When rhombohedral SiCl3 (R-3, No. 148) (at p = 2 GPa) is calculated with HSE06+D3, the theoretical energy band gap is 6.19 eV.
When SrZn2In (F-43m) is calculated with DFT-HSE06, the cell volume per atom is 23.6 Å³/atom.